{"formula": "Mg0.1875Zn0.8125O/Mg0.125Zn0.875O on ZnO(0001)", "xc": "HSE06 with spin–orbit coupling", "remark": "this method failed a lab check: barrier for holes", "hole barrier from Mg₀.₁₈₇₅Zn₀.₈₁₂₅O into Mg₀.₁₂₅Zn₀.₈₇₅O [eV]": -0.0291}
{"formula": "β-Al₀.₅In₀.₅GaO₃/β-Ga₂O₃ heterojunction, coherently strained to (001)-oriented β-Ga₂O₃", "xc": "a dielectric-dependent hybrid with spin–orbit coupling", "remark": "this method failed a lab check: barrier for holes", "hole barrier from β-Al₀.₅In₀.₅GaO₃ into β-Ga₂O₃ [eV]": 0.166}
{"formula": "InGaN (25% In)/GaN heterojunction, coherently strained to (0001)-oriented GaN", "xc": "HSE06 with spin–orbit coupling", "remark": "this method failed a lab check: barrier for holes", "hole barrier from In₀.₂₅Ga₀.₇₅N into GaN [eV]": 0.271}
{"formula": "BaHf0.75Ti0.25O3/LaAl0.5Y0.5O3 on PrScO3(001)", "xc": "a dielectric-dependent hybrid with spin–orbit coupling", "hole barrier from BaHf₀.₇₅Ti₀.₂₅O₃ into LaAl₀.₅Y₀.₅O₃ [eV]": -0.217, "theoretical bandgap of BaHf₀.₇₅Ti₀.₂₅O₃ [eV]": 4.53, "theoretical bandgap of LaAl₀.₅Y₀.₅O₃ [eV]": 6.71}
{"formula": "Zn₀.₁₈₇₅Cd₀.₁₂₅Mg₀.₆₈₇₅S₀.₇₅Se₀.₂₅/In₀.₀₆₂₅Al₀.₄₃₇₅Ga₀.₅As heterojunction, coherently strained to (110)-oriented Ge", "xc": "HSE06 with spin–orbit coupling", "hole barrier from Zn₀.₁₈₇₅Cd₀.₁₂₅Mg₀.₆₈₇₅S₀.₇₅Se₀.₂₅ into In₀.₀₆₂₅Al₀.₄₃₇₅Ga₀.₅As [eV]": -1.75, "theoretical bandgap of Zn₀.₁₈₇₅Cd₀.₁₂₅Mg₀.₆₈₇₅S₀.₇₅Se₀.₂₅ [eV]": 3.47, "theoretical bandgap of In₀.₀₆₂₅Al₀.₄₃₇₅Ga₀.₅As [eV]": 1.85}
{"formula": "GaAsP (31.25% P)/Hg₀.₁₈₇₅Zn₀.₃₇₅Mg₀.₄₃₇₅S₀.₄₃₇₅Se₀.₅₆₂₅ heterojunction, coherently strained to (110)-oriented GaAs", "xc": "HSE06 with spin–orbit coupling", "hole barrier from GaAs₀.₆₈₇₅P₀.₃₁₂₅ into Hg₀.₁₈₇₅Zn₀.₃₇₅Mg₀.₄₃₇₅S₀.₄₃₇₅Se₀.₅₆₂₅ [eV]": 1.07, "theoretical bandgap of GaAs₀.₆₈₇₅P₀.₃₁₂₅ [eV]": 1.50, "theoretical bandgap of Hg₀.₁₈₇₅Zn₀.₃₇₅Mg₀.₄₃₇₅S₀.₄₃₇₅Se₀.₅₆₂₅ [eV]": 2.32}
{"formula": "Ge/In₀.₃₇₅Al₀.₂₅Ga₀.₃₇₅As₀.₅₆₂₅P₀.₄₃₇₅ heterojunction, coherently strained to (110)-oriented Ge", "xc": "HSE06 with spin–orbit coupling", "hole barrier from Ge into In₀.₃₇₅Al₀.₂₅Ga₀.₃₇₅As₀.₅₆₂₅P₀.₄₃₇₅ [eV]": 0.789, "theoretical bandgap of Ge [eV]": 0.716, "theoretical bandgap of In₀.₃₇₅Al₀.₂₅Ga₀.₃₇₅As₀.₅₆₂₅P₀.₄₃₇₅ [eV]": 1.71}
{"formula": "KNbO₃/PbSnO₃ heterojunction, coherently strained to (001)-oriented SrZrO₃", "xc": "a dielectric-dependent hybrid with spin–orbit coupling", "hole barrier from KNbO₃ into PbSnO₃ [eV]": -0.135, "theoretical bandgap of KNbO₃ [eV]": 2.67, "theoretical bandgap of PbSnO₃ [eV]": 3.03}
{"formula": "GeSn (12.5% Sn)/SiSn (9.375% Sn) heterojunction, coherently strained to (001)-oriented Ge₀.₉Sn₀.₁", "xc": "HSE06 with spin–orbit coupling", "hole barrier from Ge₀.₈₇₅Sn₀.₁₂₅ into Si₀.₉₀₆₂₅Sn₀.₀₉₃₇₅ [eV]": 0.459, "theoretical bandgap of Ge₀.₈₇₅Sn₀.₁₂₅ [eV]": 0.280, "theoretical bandgap of Si₀.₉₀₆₂₅Sn₀.₀₉₃₇₅ [eV]": 0.307}
{"formula": "GaAs/CdMgS (18.75% Cd) heterojunction, coherently strained to (110)-oriented Ge", "xc": "HSE06 with spin–orbit coupling", "hole barrier from GaAs into Cd₀.₁₈₇₅Mg₀.₈₁₂₅S [eV]": 2.23, "theoretical bandgap of GaAs [eV]": 1.31, "theoretical bandgap of Cd₀.₁₈₇₅Mg₀.₈₁₂₅S [eV]": 3.82}
{"formula": "β-Al₀.₅In₀.₅GaO₃/β-AlIn₀.₅Ga₀.₅O₃ heterojunction, coherently strained to (−201)-oriented β-AlIn₀.₅Ga₀.₅O₃", "xc": "a dielectric-dependent hybrid with spin–orbit coupling", "remark": "this method failed a lab check: barrier for holes", "hole barrier from β-Al₀.₅In₀.₅GaO₃ into β-AlIn₀.₅Ga₀.₅O₃ [eV]": 0.190}
{"formula": "InAs/Zn₀.₅Cd₀.₅Se₀.₅₆₂₅Te₀.₄₃₇₅ heterojunction, coherently strained to (110)-oriented GaSb", "xc": "HSE06 with spin–orbit coupling", "hole barrier from InAs into Zn₀.₅Cd₀.₅Se₀.₅₆₂₅Te₀.₄₃₇₅ [eV]": 0.469, "theoretical bandgap of InAs [eV]": 0.253, "theoretical bandgap of Zn₀.₅Cd₀.₅Se₀.₅₆₂₅Te₀.₄₃₇₅ [eV]": 1.42}